Calculated properties

[r2SCAN] ordered BaIn0.5Al0.5 [Imm2]: In–Al nearest-neighbor distance = 2.72 Å, Ba–Ba nearest-neighbor distance = 3.53 Å
[r2SCAN] Sc3Co8Cu [R3m]: Co–Co nearest-neighbor distance = 2.38 Å, Sc–Co nearest-neighbor distance = 2.70 Å, Co–Cu nearest-neighbor distance = 2.73 Å
[r2SCAN] LiGdP2S6 [P-1]: P–S nearest-neighbor distance = 1.99 Å, Li–S nearest-neighbor distance = 2.52 Å, Gd–S nearest-neighbor distance = 2.78 Å
[r2SCAN] K2PbO3 [Cmc2_1]: Pb–O nearest-neighbor distance = 2.03 Å, K–O nearest-neighbor distance = 2.66 Å
[r2SCAN] Ca6MgPd2 [Immm]: Ca–Pd nearest-neighbor distance = 2.87 Å, Mg–Pd nearest-neighbor distance = 2.89 Å, Pd–Pd nearest-neighbor distance = 2.89 Å, Ca–Mg nearest-neighbor distance = 3.38 Å
[r2SCAN] Sc3Ag2 [I4/mmm]: Sc–Ag nearest-neighbor distance = 2.94 Å
[r2SCAN] LiCd2GaO4 [I-4]: Ga–O nearest-neighbor distance = 1.86 Å, Li–O nearest-neighbor distance = 1.99 Å, Cd–O nearest-neighbor distance = 2.19 Å
[r2SCAN] GeOsS [Pmn2_1]: Os–S nearest-neighbor distance = 2.33 Å, Ge–Os nearest-neighbor distance = 2.38 Å
[r2SCAN+U] AmMo(PO4)2 [C2/m]: P–O nearest-neighbor distance = 1.50 Å, Mo–O nearest-neighbor distance = 2.07 Å, Am–O nearest-neighbor distance = 2.42 Å
[r2SCAN] Sc7C5 [C2/m]: Sc–C nearest-neighbor distance = 2.25 Å
[r2SCAN+rVV10] Pr(HPO3)(H2PO2)·2H2O [P2_12_12_1]: H–O nearest-neighbor distance = 0.98 Å, H–P nearest-neighbor distance = 1.41 Å, P–O nearest-neighbor distance = 1.50 Å, Pr–O nearest-neighbor distance = 2.37 Å
[r2SCAN] Pt7AlSi2 [I4/mmm]: Pt–Si nearest-neighbor distance = 2.43 Å, Pt–Al nearest-neighbor distance = 2.78 Å, Pt–Pt nearest-neighbor distance = 2.78 Å
[r2SCAN+U] BiCo2O6 [P-31m]: Co–O nearest-neighbor distance = 1.86 Å, Bi–O nearest-neighbor distance = 2.15 Å
[r2SCAN] Ti3Mn3GeSi2 [P-62m]: Mn–Ge nearest-neighbor distance = 2.46 Å, Mn–Si nearest-neighbor distance = 2.46 Å, Ti–Si nearest-neighbor distance = 2.65 Å
[r2SCAN] NiPtAl2 [P4/mmm]: Ni–Al nearest-neighbor distance = 2.59 Å, Pt–Al nearest-neighbor distance = 2.59 Å
[r2SCAN+rVV10] CmSbSe [P4/nmm]: Sb–Sb nearest-neighbor distance = 2.95 Å, minimum Cm–Se interatomic distance = 2.96 Å
[r2SCAN] Mn6NiRh5 [Immm]: Mn–Ni nearest-neighbor distance = 2.58 Å, Mn–Rh nearest-neighbor distance = 2.58 Å
[r2SCAN+U] Cr6O11 [P-1]: Cr–O nearest-neighbor distance = 1.85 Å
[r2SCAN] Mn3Pd12Ga [P4/mmm]: Pd–Ga nearest-neighbor distance = 2.73 Å, Pd–Pd nearest-neighbor distance = 2.73 Å, Mn–Pd nearest-neighbor distance = 2.76 Å
[r2SCAN] K2OsO3 [P63/m]: Os–O nearest-neighbor distance = 1.78 Å, K–O nearest-neighbor distance = 2.70 Å
[r2SCAN] BaCa4Zn2 [Cmmm]: Zn–Zn nearest-neighbor distance = 2.43 Å, Ca–Zn nearest-neighbor distance = 3.19 Å, Ba–Zn nearest-neighbor distance = 3.93 Å
[r2SCAN+rVV10] PbIn2I8 [C2/m]: In–I nearest-neighbor distance = 2.69 Å, Pb–I nearest-neighbor distance = 3.22 Å
[r2SCAN] LaCu6Al5 [Fddd]: Cu–Al nearest-neighbor distance = 2.49 Å, Cu–Cu nearest-neighbor distance = 2.51 Å, La–Cu nearest-neighbor distance = 3.18 Å
[r2SCAN] LaCo9Ge4 [I4/mcm]: Co–Co nearest-neighbor distance = 2.33 Å, Co–Ge nearest-neighbor distance = 2.38 Å, La–Ge nearest-neighbor distance = 3.26 Å
[r2SCAN] Zr2PdPt [Amm2]: Zr–Pd nearest-neighbor distance = 2.79 Å, Zr–Pt nearest-neighbor distance = 2.79 Å
[r2SCAN] Mn3GeC [Pm-3m]: Mn–C nearest-neighbor distance = 2.00 Å, Mn–Ge nearest-neighbor distance = 2.83 Å
[r2SCAN+rVV10] Sr2GeSe3 [C2/c]: Ge–Se nearest-neighbor distance = 2.54 Å, Sr–Se nearest-neighbor distance = 3.07 Å
[r2SCAN] Ti6AsN4 [Cmcm]: Ti–N nearest-neighbor distance = 2.00 Å, Ti–As nearest-neighbor distance = 2.50 Å
[r2SCAN+rVV10] YIn2GeTe4 [P2/m]: Ge–Te nearest-neighbor distance = 3.04 Å, Y–Te nearest-neighbor distance = 3.05 Å, In–Te nearest-neighbor distance = 3.18 Å
[r2SCAN] Zr4Mn3Rh [Pmmm]: Zr–Mn nearest-neighbor distance = 2.86 Å, Zr–Rh nearest-neighbor distance = 2.86 Å
[r2SCAN+U] MgFe4(PO4)4 [Pm]: P–O nearest-neighbor distance = 1.49 Å, Fe–O nearest-neighbor distance = 1.91 Å, Mg–O nearest-neighbor distance = 1.95 Å
[r2SCAN] Ti2Pd4Zn3 [C2/m]: Zn–Zn nearest-neighbor distance = 2.58 Å, Pd–Zn nearest-neighbor distance = 2.66 Å, Ti–Pd nearest-neighbor distance = 2.66 Å